DFT results

With r²SCAN, we obtain for B on Si's site next to S on Si's site in diamond cubic Si (Fd-3m) (charge +1, C3v symmetry, atom: the defect's B, with 3 Si as neighbours) a single-atom (Einstein) wavenumber (stiffest axis, with all other atoms held) of 626 cm-1, a single-atom (Einstein) wavenumber (middle axis, with all other atoms held) of 623 cm-1 and a single-atom (Einstein) wavenumber (softest axis, with all other atoms held) of 331 cm-1.

Calculations on silicon atoms randomly occupying cobalt lattice sites in Co (No. 194) (12.0 defects per 100 lattice sites, initialized ferromagnetically) with GGA-PBEsol yield a root-mean-square displacement of the atoms from their lattice sites of 0.06 Å and a largest principal strain against the perfect crystal at equal volume (in any cell, uncertain by up to 2 points) of 0.4 %.